Crystal & Space group & System & Theory & Remark & Result \\
\hline
homogeneous gas reaction Nb(CH$_{3}$O)$_{5}$ + O → Nb(CH$_{3}$O)$_{4}$(HCHO) + OH (abstraction by O) & - & - & transition-state theory with Eckart tunneling on ωB97M-V//ωB97X-D3(BJ) & not checked against measurements; overstated, as the saddle lies below the reactants & log₁₀[k$_{∞}$(100 °C)/(cm³ molec⁻¹ s⁻¹)] -9.8; log₁₀[k$_{∞}$(200 °C)/(cm³ molec⁻¹ s⁻¹)] -10.3; log₁₀[k$_{∞}$(300 °C)/(cm³ molec⁻¹ s⁻¹)] -10.7; log₁₀[k$_{∞}$(400 °C)/(cm³ molec⁻¹ s⁻¹)] -11.0 \\
zinc-blende SiGe & F-43m & Mn on Si's site, an ordered alloy, charge 0, spin 3/2, about C3v symmetry, nucleus: Si with 4 Ge at 2.40 to 2.41 Å, 3.92 Å from the atom with the most spin, mean of 6 alike & PBEsol on HSE06 geometries & may be spin-contaminated; sensitive to the k-mesh & integrated spin magnetization in the atom's Voronoi volume -0.012 electrons \\